Computed values

We ran r2SCAN on the H2O/2OH defect from one additional water molecule in amorphous In-Ga-Zn-O (cation composition 1:1:4) (at a site beside a void where it rests at charge 0 as two hydroxyls, with O bonded to Ga at 1.88 Å, Zn at 2.04 Å, Zn at 2.30 Å, and O bonded to Zn at 1.93 Å, Zn at 1.99 Å, Fermi level at the conduction band minimum, against water vapour) (remark: a learned potential made the glass; not checked against measurements, and a related check on crystals missed; without dispersion; one site in one model) and found that its ΔEf (charge 0) is -1.09 eV.
When low-density amorphous InGaZnO4 (5.24 g/cm³) with one O atom replaced by N (site: O, original coordination: 2 Ga (1.84, 1.84 Å) + 1 Zn (2.04 Å), Fermi level: CBM, reference states: ½N2 and ½O2) is calculated with HSE06 (remark: a learned potential made the glass; not checked against measurements, and a related check on crystals missed; a single hole may be bound too weakly; one site in one model), the ΔEf (charge 0) is 4.42 eV.